Computed values

r²SCAN+rVV10 shifted to the HSE06 gap predicts that C10H10BrO5P (P-1, No. 2) has a refractive index n at 42° from [010] (λ = 589 nm) of 1.56, a refractive index at 589 nm in a direction 40° from the a axis of 1.83 and a n at 589 nm along the indicatrix axis 44° from the crystallographic c axis of 2.35.
r²SCAN+rVV10 shifted to the HSE06 gap predicts that the Cs-Rb-Na-Bi compound CsRbNaBi (P-3m1, No. 164) has a n⊥c (λ = 589 nm) of 3.05 and an index of refraction along c at a wavelength of 589 nm of 3.37.
r²SCAN+rVV10 shifted to the HSE06 gap predicts that sodium strontium neptunium sulfide (Na3Sr2NpS6) (C2/m, No. 12) has a n at 589 nm along the indicatrix axis 32° from the crystallographic c axis of 2.38, a refractive index for 589 nm light polarised parallel to the b-axis of 2.42 and a refractive index at 589 nm in a direction 12° from the a axis of 2.55.
r²SCAN shifted to the HSE06 gap predicts that strontium diazenide (P4_2/mnm, No. 136) has a n⊥c (λ = 589 nm) of 4.19 and an index of refraction along c at a wavelength of 589 nm of 3.16.